DFT results

r2SCAN gives tetragonal Ge2LaMg6 [#123] an electrons per atom (filled shells, La 5d) of 2.4, a band centre from the Fermi level (filled shells, La 5d) of -2.17 eV, an electrons per atom (filled shells, La 4f) of 0.2, a band centre from the Fermi level (filled shells, La 4f) of -1.46 eV, an electrons per atom (filled shells, Ge 4s) of 1.6 and a band centre from the Fermi level (filled shells, Ge 4s) of -8.62 eV.
GW (G0W0 from HSE06) gives rhombohedral ordered CdTe0.25S0.75 [#160] a theoretical band gap of 1.17 eV.